Simulation summary

PBEsol+SOC gives MgRuCo2C (P4/mmm) (+3% biaxial strain in the (001) plane) a magnetization M of 0.39 Bohr magnetons per atom.
r²SCAN gives RbCoO6Br (P312, trigonal) (on the lattice of RbCoO6I) a magnetization M of 0.11 Bohr magnetons per atom.